DFT results

Q: What does RPBE on rescaled r²SCAN geometries give for cleavage along a (100) plane doped with Ir at Cu sites in Cu (space group Fm3̄m) (3.92 Ir per nm² or 1 per 4 primitive cells of the plane, neutral cell, cut between atomic planes 1.79 Å apart) (remark: not checked against measurements)?
A: The change in unrelaxed cleavage energy per Ir atom with respect to the pristine crystal is 0.68 eV, the σ_max of the rigid traction–separation curve (estimated at the r²SCAN peak position) is 21.5 GPa and the relative change in maximum cleavage stress with respect to the pristine crystal, estimated at the separation where the r²SCAN traction peaks is 17.7 %.